[SevenNet-0 (machine-learned potential)] GaAlCu2Te4 (C2): mixing enthalpy with respect to I-42d CuGaTe2 and I-42d CuAlTe2 = -3.185 meV/atom